First-principles data

In3VO6 [R-3] (start: HSE06) was studied in spin-polarised G0W0 from HSE06 (with r2SCAN+U's spin-orbit coupling added), where its QP band gap Eg (G0W0/HSE06, with SOC) equals 1.93 eV, its splitting between majority- and minority-spin CBMs (HSE06-based G0W0, SOC included) equals 0.09 eV and its HSE06+G0W0+SOC energy of the lowest empty d level relative to the conduction band minimum equals 1.39 eV.